DFT results

gas-phase reaction Si(CH3)2(N(CH3)2)2 + Si(O)(OSiH3)3 → Si(CH2)(CH3)(N(CH3)2)2 + Si(OH)(OSiH3)3, second reactant: a molecular model of a non-bridging oxygen, which is an Si-O radical; surface modeled: silica / ωB97X-D3(BJ) / activation entropy at 298 K and 1 bar relative to the separated reactants on the doublet surface: -235.5 J/(mol K) / zero-point energy correction to the activation enthalpy from separated reactants (doublet pathway): 0.1 kJ/mol
third transition state in the aqueous oxidation of the Ge-H bond of GeF3-H by H2O2, 3 further explicit waters, etchant at 1 mol/L, multistep oxidation; at this point: H-O forms, Ge-H breaks and O-O breaks / B3LYP-D4/C-PCM / Ge–H distance to the leaving group: 1.625 Å / magnitude of the imaginary wavenumber: 804 cm-1
gas-phase reaction MoI4 + SiH4 → MoHI3 + SiH3I / transition-state theory on CCSD(T)//PBE0-D3(BJ) (remark: not checked against measurements; oxidative addition wasn't searched) / log10(k′/s⁻¹), with k′ the pseudo-first-order rate constant at 100 Pa co-reactant and 200 °C: -6.7 / log10(k′/s⁻¹), with k′ the pseudo-first-order rate constant at 100 Pa co-reactant and 300 °C: -5.0 / log10(k′/s⁻¹), with k′ the pseudo-first-order rate constant at 100 Pa co-reactant and 400 °C: -3.8
Mo(NH3)Cl4* dissociation to Mo(NH2)Cl4* and H* on the Mo/N termination of β-Mo2N(001) / harmonic transition-state theory on r2SCAN+rVV10//rev-vdW-DF2 (remark: the same calculation in rev-vdW-DF2 missed its lab check on barriers; may include the slab's own magnetism) / 200 °C forward rate constant, log10(k/s⁻¹): -0.9 / 300 °C forward rate constant, log10(k/s⁻¹): 1.4 / 400 °C forward rate constant, log10(k/s⁻¹): 3.0 / base-10 logarithm of the per-site reverse rate constant in s⁻¹ at 300 °C and unit coverages: -0.4
gaseous Mo(PhEt)(CO)2, name: dicarbonyl(ethylbenzene)molybdenum / ωB97M-V//ωB97X-D3(BJ) / Mo 4d weight in the hole orbital created by vertical ionization: 74 % / C 2p weight in the hole orbital created by vertical ionization: 13 % / O 2p weight in the hole orbital created by vertical ionization: 10 % / root-mean-square orbital radius r_rms of the electron removed by vertical ionization: 1.7 Å
the gas-phase dissociation CaH → Ca + H / r2SCAN-D4//ωB97X-D3(BJ) (remark: not checked against measurements) / D_0: 2.06 eV
the reaction HCOOH* → COOH* + H* on Rh(111) precovered with 6.0 Cl per nm², 1.01 nm² cell / harmonic transition-state theory on RPBE//rev-vdW-DF2 / base-10 logarithm of the per-site reverse rate constant in s⁻¹ at 300 °C and unit coverages: 5.8
bilayer of WSSe (S-W-Se from the bottom) on MoSSe (S-Mo-Se from the bottom) in AbA BaB stacking, stacking written from the bottom layer up, anion sites capitalized, lattice mismatch fully accommodated by strain / optB86b-vdW (remark: not checked against measurements) / VBM relative to the vacuum level above: -4.647 eV / E_CBM w.r.t. the vacuum above the top surface: -3.531 eV